First-principles data

DFT (r2SCAN) run on vacancy on an N site in a stack of amorphous HfO2 with TaN(001) electrodes on both sides, at a depth of 4.5 Å into the electrode from interface 1, bonded to 6 Ta, 8.0×10¹³ cm⁻² (remark: one site in one model) finished: smallest Ta-Ta separation across the vacancy = 2.84 angstrom